First-principles data

Compound & System & Functional & Remark & Defect charge transition energy (+1/0) above the valence band edge of orthorhombic Hf$_{0.5}$Zr$_{0.5}$O$_2$ [eV] \\
\hline
O vacancy with 2 N in place of 2 O beside it near the interface of orthorhombic Hf0.5Zr0.5O2(100) on amorphous SiO2 & depth into orthorhombic Hf$_{0.5}$Zr$_{0.5}$O$_2$ from interface 1: 0.7 Å & HSE06 & one site in one model; a metastable level; includes a wider rearrangement of the stack; this method missed its lab check & 2.39 \\